Calculated properties

formula & space group & theory & formation energy from the elements [eV atom⁻¹] \\
\hline
C10H7N3 & P-1 & r²SCAN+rVV10 & 0.1 \\
C$_{26}$H$_{36}$Al$_2$Cl$_6$N$_2$ & P$\bar{1}$, #2 & r²SCAN+rVV10 & -0.3 \\
ScRhBi$_2$ & P4/nmm, #129 & DFT-r2SCAN & -0.5 \\
SnNbTe$_2$ & P$\bar{6}$m2, #187 & r²SCAN+rVV10 & -0.3 \\
LaMgAuAl$_2$ & Imm2, #44 & DFT-r2SCAN & -0.6 \\
orthorhombic La$_2$CoO$_4$ & - & r²SCAN+U & -3.0 \\
K3MnCl6 & P21/c & r²SCAN+U+rVV10 & -1.9 \\
Cs$_2$BiPuO$_6$ & Fm$\bar{3}$m, #225 & DFT-r2SCAN & -2.0 \\